DFT results

Task: estimate the r²SCAN result for Th2Co17 in R-3m (+3% uniaxial strain along [11-20]).
Answer: density of states within about 0.4 eV of the Fermi level 0.982 states/eV per atom, spin polarisation near the Fermi level -66.72 % and largest spin moment on one atom 1.876 μB

Q: What does DFT-LDA give for Sb in Im-3m?
A: The density of states within about 0.4 eV of the Fermi level is 0.606 states/eV per atom.

Task: estimate the SCAN result for NbRu2Si2Zr in #6.
Answer: density of states within about 0.4 eV of the Fermi level 0.545 states/eV per atom

Task: estimate the r²SCAN result for PbSi2 in #156 (at the lattice parameters of SnSi2).
Answer: density of states within about 0.4 eV of the Fermi level 0.239 states/eV per atom

Task: estimate the PBE+D3(BJ) result for AgF3Rb in #221 (optimized from a Cmmm geometry).
Answer: density of states within about 0.4 eV of the Fermi level 0.259 states/eV per atom

Task: estimate the GGA-PBE result for Co in Fm-3m (remark: doubtful).
Answer: density of states within about 0.4 eV of the Fermi level 2.297 states/eV per atom

Task: estimate the GGA-PBE result for MoSe5Zr in #6 (at a pressure of 2.5 GPa) (remark: doubtful: the cells may differ in a second way, such as a distortion that only some of them made, so their differences needn't come from the stated change).
Answer: density of states within about 0.4 eV of the Fermi level 0.474 states/eV per atom

Task: estimate the GFN1-xTB (tight binding) result for GaB7N4As4 in Pmm2.
Answer: density of states within about 0.4 eV of the Fermi level 0.056 states/eV per atom

Task: estimate the GGA-PBE result for Al5C6Zr in #12 (under +4.5% shear between [010] and [001]).
Answer: density of states within about 0.4 eV of the Fermi level 0.523 states/eV per atom, energy relative to the unstrained cell 3.911 meV/atom and shear stress 2.689 GPa

Task: estimate the r²SCAN result for Al9Ta2Ti in #69 ((001) plane strained biaxially by +1.5%, remaining dimensions unchanged).
Answer: density of states within about 0.4 eV of the Fermi level 0.252 states/eV per atom, energy relative to the unstrained cell 7.532 meV/atom and mean in-plane stress, positive in tension 4.966 GPa

Q: What does PBEsol+D3 give for AgGaSeTe in #156?
A: The density of states within about 0.4 eV of the Fermi level is 0.523 states/eV per atom.

Task: estimate the r²SCAN result for CHf6N5 in #164 (ε = +1% along [1-100], all other strain components zero).
Answer: density of states within about 0.4 eV of the Fermi level 0.266 states/eV per atom, energy relative to the unstrained cell 1.638 meV/atom and uniaxial stress, positive in tension 4.838 GPa